Calculations on holes self-trapped as a peroxide in the +2 charge state in amorphous indium zinc oxide (In:Zn atomic ratio 1:5) (charge +2, as a peroxide ion, with O bonded to Zn at 2.03 Å, Zn at 2.09 Å, Zn at 2.17 Å, and O bonded to Zn at 2.03 Å, Zn at 2.11 Å, Zn at 2.19 Å) with r²SCAN (remark: a learned potential made the glass; the holes would rather be in the valence band) yield a distance between the two bonded oxygen atoms of 1.502 Å, an ω_max of the defect (harmonic, host fixed) of 804 1/cm and a mean QTAIM charge of those O atoms of -0.70 e.